Calculated properties

Q: What does HSE06 give for an O–Sn defect pair (O_i–Sn_Ga) in InGaZnO4 (P2/m) (Ga and Zn ordered in rows, charge 0, spin 1/2, about C1 symmetry, nucleus: O with 2 Zn at 1.98 Å, 1 O at 2.14 Å, 1 Ga at 2.21 Å and 1 Sn at 2.21 Å, part of the defect, 2.14 Å from the atom with the most spin) (remark: this charge is never the stable one)?
A: The smallest-magnitude principal value of the ¹⁷O hyperfine tensor is -2.06 MHz, the ¹⁷O principal hyperfine coupling constant (middle by magnitude) is -3.77 MHz, the ¹⁷O principal hyperfine coupling constant (largest in magnitude) is -193 MHz and the core-polarisation term of the isotropic ¹⁷O HFCC is 54.9 MHz.

Q: What does RPBE//rev-vdW-DF2 give for Ti(N(CH3)2)(NH3)(ad) → Ti(NH3)(ad) + N(CH3)2(ad) on TiN(100) (N/Ti termination) (remark: only an estimate, as no saddle converged; the top lies below the separated reactants or products)?
A: The energy barrier for the surface reaction from the adsorbed initial state is 0.99 eV.

Task: estimate the HSE06 result for Ge migration by the interstitial mechanism in 4H-SiC (P63mc) (path: the lowest for long-range travel within one plane, charge +2) (remark: a rival form or path lies close; not checked against measurements).
Answer: lowest principal component of the activation elastic dipole tensor, transition state minus the orientation average of the ground state (positive if the crystal expands) -3.5 eV, middle principal value of the elastic dipole difference between the transition state and the orientational average of the ground state, positive for expansion -0.1 eV and largest eigenvalue of ΔPij = Pij(saddle) − ⟨Pij(ground state)⟩ averaged over orientations (positive for lattice expansion) 10.6 eV

Q: What does r2SCAN give for a Zn atom (bonded to 4 O; 2.98 Å from the defect) at an O vacancy holding one H (charge +1; as H on metal; the missing O was bonded to 1 In, 1 Ga and 2 Zn; nearest metals Ga at 1.7 Å, In at 2.2 Å, Zn at 2.9 Å, Zn at 3.0 Å and Zn at 3.0 Å) in amorphous multicomponent oxide with In, Ga and Zn cations in a mole ratio of 3:1:2 (remark: not checked against measurements; a learned potential made the glass; includes a lasting rearrangement of the glass; without the cell's charged background, about 0.2 eV higher per unit of positive charge; with the core hole its sign may differ)?
A: The initial-state Zn 1s core-level binding energy shift relative to the Zn average in the defect-free film is 0.11 eV and the initial-state Zn 1s core-level binding energy shift relative to the same atom in the defect-free structure is 0.18 eV.

Task: estimate the r2SCAN result for an O atom (bonded to 4 Zn; 2.86 Å from the defect) at interstitial H (charge -1; as H on metal; nearest metals Zn at 1.7 Å, Zn at 1.8 Å, In at 2.7 Å, Zn at 2.7 Å and Zn at 2.9 Å) in a-InZnO (In:Zn = 1:3) (remark: not checked against measurements; a learned potential made the glass; usually not the lowest form at this charge; without the cell's charged background, about 0.2 eV higher per unit of positive charge; with the core hole its sign may differ).
Answer: initial-state O 1s core-level binding energy shift relative to the O average in the defect-free film -0.10 eV and initial-state O 1s core-level binding energy shift relative to the same atom in the defect-free structure -0.07 eV

Q: What does PBEsol give for the band of the Mo-Cl stretch of Cl bonded to Mo (mixed with the skeletal bend at Mo bonded to three Cl and two O; one mode per cell) at the reacting site after the step O-MoCl4* + H2O → O-MoCl3(OH)* + HCl (earlier: MoCl5 binds at O-H and loses Cl as HCl) on α-cristobalite SiO2(101) with a single-silanol density of 4.9 nm⁻² (slab model with a cell area of 1.6 nm²) (remark: the product may have lower forms)?
A: The d_avg of the bonds involved in the stretching mode is 2.255 Å.

Task: estimate the LAK + Boltzmann transport with a constant mean free path result for ZrNiP2 (P4/nmm) (r2SCAN-optimized geometry) (remark: not checked against measurements).
Answer: transverse Lorentz-force magnetoresistance Δρ/ρ (mean over three axes, B × MFP = 100 T nm) 2.8 %, transverse Lorentz-force magnetoresistance Δρ/ρ (mean over three axes, B × MFP = 1000 T nm) 75 %, ordinary (orbital) longitudinal magnetoresistance averaged over three axes at a field–mean-free-path product of 100 T nm 1.7 % and ordinary (orbital) longitudinal magnetoresistance averaged over three axes at a field–mean-free-path product of 1000 T nm 21 %

Q: What does ωB97X-D3(BJ) give for the transition state of the gas-phase abstraction Rh(acac)3 + OH → Rh(CH3C(O)CHC(CH2)O)(acac)2 + H2O (doublet path; acac: acetylacetonate)?
A: The distance between the C and H atoms of the bond being broken is 1.23 Å, the Mayer bond index of the breaking C···H bond is 0.66, the forming O–H bond length is 1.32 Å and the O–H Mayer bond order (forming bond) is 0.37.